First-principles data

r²SCAN run on C40 CrSi2 in P6222, -1% biaxial strain in the (0001) plane finished: unit-cell edge length a = 4.322 angstrom, c-axis length = 6.346 angstrom, theoretical density = 5.250 g/cc, average nearest-neighbor distance = 2.455 angstrom, smallest first-neighbour distance of chromium = 2.457 angstrom, longest Cr–X distance (X = first-shell neighbor) = 2.499 angstrom; vs expt.: unstrained CrSi2 (C40, P6222): a = 4.429, c = 6.372 Å (as cast, x-ray powder diffraction); unstrained CrSi2 (P6222): density 4.99 g/cm³ (298 K, X-ray density)
r2SCAN+SOC run on Al₂MoV₈W in #139 finished: cell volume per atom = 14 A^3/atom
HSE06 run on RbLiTe in P4/nmm finished: cell volume per atom = 32 A^3/atom
MACE-MPA-0 (machine-learned potential) run on RbSrMg4 in F-43m finished: bulk modulus B0 = 20 GPa